Calculated properties

We ran DFT-r2SCAN on SrLa$_2$Rh$_2$ in C2/m, No. 12 and found that its ε$_2$ at 0.5 eV excluding the intraband (Drude) term is 29, its ε$_2$ at 0.75 eV excluding the intraband (Drude) term is 27, its ε$_2$ at 1 eV excluding the intraband (Drude) term is 26, its ε$_2$ at 1.25 eV excluding the intraband (Drude) term is 23, its ε$_2$ at 1.5 eV excluding the intraband (Drude) term is 18 and its ε$_2$ at 2 eV excluding the intraband (Drude) term is 14.

When MnCoRuSb in F$\bar{4}$3m, No. 216 is calculated with DFT-r2SCAN, the ε$_2$ at 0.5 eV excluding the intraband (Drude) term is 22, the ε$_2$ at 0.75 eV excluding the intraband (Drude) term is 7.5, the ε$_2$ at 1 eV excluding the intraband (Drude) term is 7.1, the ε$_2$ at 1.25 eV excluding the intraband (Drude) term is 9.7, the ε$_2$ at 1.5 eV excluding the intraband (Drude) term is 10 and the ε$_2$ at 2 eV excluding the intraband (Drude) term is 15.